Substitutional Co on the Sn site (Co_Sn) in Cu2HgSnSeS3 in Cm was studied in DFT-HSE06 (remark: further charges may be stable), where its (1−/2−) double acceptor level above the valence band equals 0.17 eV and its (1−/2−) double acceptor level below the conduction band equals 0.45 eV.
Within r²SCAN with spin–orbit coupling, CsPbVBr6 in C2 is found to have a MCA constant of 0.0052 MJ/m³ and a magnetocrystalline energy of 0.011 meV per magnetic atom.
LiAcCrH6 in P-6m2 was studied in r²SCAN with spin–orbit coupling, where its orbital moment μ_L of Cr for spins parallel to the c axis equals -0.010 μ_B.
Within DFT-r2SCAN, Ac6SbO12 in R-3 is found to have a magnon stiffness of 764 meV Å² and an A_exch of 0.89 pJ/m.
Within DFT-r2SCAN, the 197Au Mössbauer parameters of NbRhAuZn in P4mm is found to have an electric quadrupole splitting at the gold nucleus of -0.98 mm/s, a principal component of the electric field gradient at the gold site of -9.26 ×10²¹ V/m² and an electric field gradient asymmetry η at the gold nucleus of 0.00.
The 193Ir Mössbauer parameters of Ca2Ir2Sn2B in C2/m was studied in DFT-r2SCAN, where its electric quadrupole splitting at the iridium nucleus equals 0.89 mm/s, its principal component of the electric field gradient at the iridium site equals 5.74 ×10²¹ V/m² and its electric field gradient asymmetry η at the iridium nucleus equals 0.22.
Within DFT-HSE06, Cl at an interstitial site (Cl_i) in amorphous O0.6La0.2Al0.2 (remark: this method failed its lab check; a learned potential made the glass) is found to have a standard deviation of the (0/-1) charge transition level above the VBM across sites of 0.34 eV.
MnGa2Se2S2 in C2 was studied in r²SCAN with spin–orbit coupling, where its local orbital moment on Mn with [1 0.63 0.35] as the spin quantisation axis equals 0.009 μ_B and its local orbital moment on Mn with [1 −0.75 −0.10] as the spin quantisation axis equals 0.009 μ_B.
Within DFT-r2SCAN, ZnSeO4·H2O in C2/c (evaluated at temperature T = 300 K) is found to have a 90% thermal conductivity accumulation frequency of 149 cm-1.
K6Si2O7 in P21/c (evaluated at temperature T = 300 K) was studied in DFT-r2SCAN, where its lattice contribution to the thermal conductivity equals 1.1 W m-1 K-1, its lattice thermal conductivity without isotope scattering equals 1.1 W m-1 K-1, its lattice contribution to the thermal conductivity with 100 nm grains equals 0.98 W m-1 K-1, its lattice component of thermal diffusivity equals 0.55 mm²/s and its heat-capacity-weighted anharmonic phonon linewidth as a percentage of frequency equals 5.5.
Within DFT-r2SCAN, RbOsV2O8 in P-1 is found to have a hole effective mass m_h* at 15° from the b* axis of 2.0 mₑ and a hole effective mass at 14° from the a axis of 6.8 mₑ.
Cu2HgSiTe2S2 in C2 was studied in DFT-r2SCAN, where its Cu root mean square displacement (1D RMSD) at 0 K equals 0.054 Å, its Hg root mean square displacement (1D RMSD) at 0 K equals 0.044 Å, its Si root mean square displacement (1D RMSD) at 0 K equals 0.049 Å, its Te root mean square displacement (1D RMSD) at 0 K equals 0.038 Å and its S root mean square displacement (1D RMSD) at 0 K equals 0.051 Å.